DFT results

compound  symmetry  case  theory  surface energy σ [J m⁻²]
Ni<sub>2</sub>PAs  No. 187  (11-20) facet, 8.7 Å thick film  DFT (PBEsol)  1.2